Calculated properties

compound, symmetry, case, functional, remark, result
C6H7NS3, P21/m, -, rVV10, without LO-TO splitting, highest optical phonon frequency at Γ 3130 cm-1
Au7PtSc, Imm2, -, r²SCAN, -, bulk modulus B0 153 GPa
Al5Ti4Sc, P4/mmm, on the lattice of ScTi4In5, r²SCAN, -, density of states within about 0.2 eV of the Fermi energy 0.760 states/eV per atom; spin polarization near the Fermi level -9.48 %; largest local magnetic moment (spin contribution) 0.614 μ_B
La6GePb2, Amm2, -, GGA-PBEsol, -, density of states within about 0.2 eV of the Fermi energy 0.924 states/eV per atom